Calculated properties

Within r2SCAN+rVV10, the reaction Hf(CH3COO)3* + Cl* + CH3COOH(g) → Hf(CH3COO)4* + HCl(g) at a top Hf atom (originally bonded to 4 O and 3 Cl) on Cl-covered monoclinic HfO2(-111), 9.2 Cl atoms/nm² (1.31 nm² cell) (remark: not checked against measurements; includes the strain of a crowded layer; may include a rearrangement of the surface) is found to have a reaction energy of the ligand's uptake of -0.39 eV.
Within RPBE on rescaled r2SCAN geometries, a freestanding 1.16-nm-thick (111)-oriented thin film of tantalum carbide TaC (Fm-3m) (9 atomic layers, both faces Ta-terminated) (remark: this method missed its lab check on elements' work functions) is found to have a work function of 4.59 eV.